Calculated properties

ScAlNb2O8 in Cm, neutral O vacancy (site 3 of 8), 36-atom cell | HSE06 hybrid DFT (remark: doubtful: the result may have an error that comes from the set-up or the analysis) | maximum atom-resolved spin moment 0.628 μ_B
2H-VSe2 in P63/mmc | HSE03 | maximum atom-resolved spin moment 1.339 μ_B
Cs₂RbMnO₄ in #44 | HSE06 hybrid DFT | maximum atom-resolved spin moment 1.646 μ_B
Sb₃O₄Cl in #13, neutral chlorine monovacancy, 32-atom cell | HSE06 hybrid DFT (remark: doubtful: the result may have an error that comes from the set-up or the analysis) | maximum atom-resolved spin moment 0.051 μ_B